{"compound": "monoclinic MgCd₂STe₂", "space_group": "Cm, no. 8", "method": "GGA-PBEsol", "VRH shear modulus G [GPa]": 14.26, "Hill-averaged Young's modulus [GPa]": 38.68, "polycrystalline Poisson's ratio ν (Hill average)": 0.357, "polycrystalline P-wave velocity [km/s]": 3.614, "transverse elastic wave velocity in the polycrystal [km/s]": 1.706}